Simulation summary

formula  symmetry  method  result
Sr4Pd3Ge  Pmm2  r2SCAN  states at the Fermi level per eV per atom of its element (Sr 4d) 0.34; states at the Fermi level per eV per atom of its element (Pd 4d) 0.16; states at the Fermi level per eV per atom of its element (Ge 4s) 0.012; states at the Fermi level per eV per atom of its element (Ge 4p) 1.11
delta-Ti3Hg  Pm-3m, cubic  r2SCAN + SOC  spin magnetisation 0.31 T
Tl2ThU3O12  R-3m, rhombohedral  r2SCAN  electrons per atom (filled shells, O 2p) 4.5; band centre from the valence band top (filled shells, O 2p) -1.88 eV
ZrCoNiZn  F-43m  r2SCAN  energy of formation -0.33 eV per atom
LaRh3Sb  Cmcm  r2SCAN  electrons per atom (filled shells, Sb 5s) 1.4; band centre from the Fermi level (filled shells, Sb 5s) -10.56 eV; electrons per atom (filled shells, Sb 5p) 3.1; band centre from the Fermi level (filled shells, Sb 5p) -4.42 eV
Y8RuGa2  C2/m  r2SCAN  electrons per atom (filled shells, Ga 4p) 2.6; band centre from the Fermi level (filled shells, Ga 4p) -1.76 eV
BaPdIrO6  P312, trigonal  r2SCAN shifted to the HSE06 gap  computed onset above band gap 0.13 eV; onset of direct absorption at 10 per μm 2.38 eV; direct absorption at 589 nm 0.64 per μm; efficiency of an ideal solar cell 0.5 μm thick by direct absorption 19.4 %
Ba3Y2Cu2PtO10  C2/m, monoclinic  r2SCAN  electron mass (along a) 15 m_e; electron mass (along b) 21 m_e